Calculated properties

At the r2SCAN with independent particles and HSE06's gap, at long wavelengths level, Cs3PdO2 [P42/mnm, #136] (gap: HSE06, wavelength: 589, thickness: 500) shows a long-wave refractive index by independent particles of 1.97 and a long-wave birefringence by independent particles of 0.108. According to r2SCAN with independent particles and HSE06's gap, at long wavelengths, NbVO5 [Pnma, #62] (gap: HSE06, wavelength: 589, thickness: 500) has a long-wave refractive index by independent particles of 2.12 and a long-wave birefringence by independent particles of 0.025.